Calculated properties

We ran PBEsol+SOC on Ir5Rh3 [P4/mmm] and found that its DOS near EF (about ±0.2 eV) is 1.024 states/eV per atom. When cubic TiNH [F-43m, cubic] is calculated with HSE06, the theoretical energy band gap is 1.3 eV. When hexagonal W₄C₂SiGe [P-6m2, hexagonal] is calculated with r2SCAN, the volumetric mass density is 13.65 g/cm3, the mean NN distance is 2.260 Å, the lattice parameter a is 3.154 Å, the lattice parameter c is 12.15 Å and the mean W-site bond distance (CN = 3) is 2.139 Å. When orthorhombic CsRbPdH₄ [Pmmm, orthorhombic] is calculated with HSE06, the lowest ω_opt(Γ) (< 0 if imaginary) is 48.27 cm⁻¹. We ran BEEF-vdW on cubic Ba₃InO [Pm-3m, cubic] and found that its lowest ω_opt(Γ) (< 0 if imaginary) is 45.23 cm⁻¹. We ran WC on trigonal In₂Ga₄PSb₅ [P3m1, trigonal] (at the lattice parameters of In₂Ga₄PAs₅) and found that its theoretical energy band gap is 0.0 eV. When B2 CoFe [Pm-3m, cubic] (+2.4% biaxial strain in (110), no Poisson relaxation) is calculated with HISS (remark: without LO-TO splitting), the ω_max(Γ) is 278 cm⁻¹. When tetragonal TaPt [P4/nmm, tetragonal] (biaxially strained by -1.5% in the (100) plane) is calculated with optB88-vdW, the atomic volume is 17 Å^3/atom. We ran rVV10 on trigonal TlSiS₃ [P-31m, trigonal] (biaxially strained by +1.5% in the (0001) plane) and found that its atomic volume is 24 Å^3/atom. We ran PET-OMat-S (machine-learned potential) on trigonal LiTlGeF₆ [P312, trigonal] and found that its compression modulus is 28 GPa. Experimentally, Ta2AlC (P63/mmc) has a band gap of 0 eV (211 MAX phase, a metal, no gap). When Ta₂AlC MAX phase [P6₃/mmc, hexagonal] is calculated with LAK, the theoretical energy band gap is 0.0 eV. When tetragonal MgIrGa [I4mm, tetragonal] (biaxially strained by -1% in the (001) plane) is calculated with r2SCAN, the atomic volume is 15 Å^3/atom.